Ra2LaBiO6 (R-3) was studied in r2SCAN shifted to the HSE06 gap, where its refractive index at 589 nm (across c) equals 2.11 and its refractive index at 589 nm (along c) equals 2.10.
Within r2SCAN shifted to the HSE06 gap, Ta2Ru3Sn2 (R3m) is found to have a refractive index at 589 nm (across c) of 6.19 and a refractive index at 589 nm (along c) of 6.71.
Within r2SCAN shifted to the HSE06 gap, RaRuTeO<sub>6</sub> (P312, no. 149) is found to have a refractive index at 589 nm (across c) of 2.51 and a refractive index at 589 nm (along c) of 1.97.
KNH2 (P21/m) was studied in r2SCAN+rVV10 shifted to the HSE06 gap, where its refractive index at 589 nm (along b) equals 1.58, its refractive index at 589 nm (perpendicular to the ab plane) equals 1.62 and its refractive index at 589 nm (along a) equals 1.68.
Within r2SCAN+U shifted to the HSE06 gap, Cr<sub>4</sub>OF<sub>11</sub> (P1, no. 1) is found to have a refractive index at 589 nm (at 57° from a) of 1.65, a refractive index at 589 nm (at 33° from a) of 1.69 and a refractive index at 589 nm (at 40° from c) of 2.06.
C<sub>10</sub>H<sub>15</sub>N<sub>5</sub>O<sub>2</sub> (P-1, no. 2) was studied in r2SCAN+rVV10 shifted to the HSE06 gap, where its refractive index at 589 nm (at 40° from a) equals 1.52, its refractive index at 589 nm (at 15° from b) equals 1.76 and its refractive index at 589 nm (at 24° from c) equals 1.88.
Within r2SCAN+rVV10 shifted to the HSE06 gap, LiTlSrBr4 (P21/m) is found to have a refractive index at 589 nm (along b) of 1.92, a refractive index at 589 nm (nearly perpendicular to the bc plane) of 1.94 and a refractive index at 589 nm (at 5° from c) of 1.99.
C13H13ClCuN2O2 (P-1) was studied in r2SCAN+rVV10 shifted to the HSE06 gap, where its refractive index at 589 nm (at 21° from a) equals 1.67, its refractive index at 589 nm (at 47° from c) equals 2.04 and its refractive index at 589 nm (at 38° from b) equals 2.68.
CsVF<sub>4</sub> (P2/c, no. 13) was studied in r2SCAN+U shifted to the HSE06 gap, where its refractive index at 589 nm (nearly perpendicular to the bc plane) equals 1.54, its refractive index at 589 nm (at 5° from c) equals 1.55 and its refractive index at 589 nm (along b) equals 1.58.
Li<sub>3</sub>LaY<sub>2</sub>Se<sub>6</sub> (C2/m, no. 12) was studied in r2SCAN shifted to the HSE06 gap, where its refractive index at 589 nm (perpendicular to the ab plane) equals 2.53, its refractive index at 589 nm (along a) equals 2.66 and its refractive index at 589 nm (along b) equals 2.66.
NiTe4O12 (P1) was studied in r2SCAN+U shifted to the HSE06 gap, where its refractive index at 589 nm (at 46° from b) equals 2.49, its refractive index at 589 nm (at 20° from a) equals 2.57 and its refractive index at 589 nm (at 35° from c) equals 3.01.
Within r2SCAN shifted to the HSE06 gap with spin–orbit coupling, Na3YBi2Se6 (C2/m) is found to have a refractive index at 589 nm (perpendicular to the ab plane) of 3.47, a refractive index at 589 nm (along b) of 4.38 and a refractive index at 589 nm (along a) of 4.39.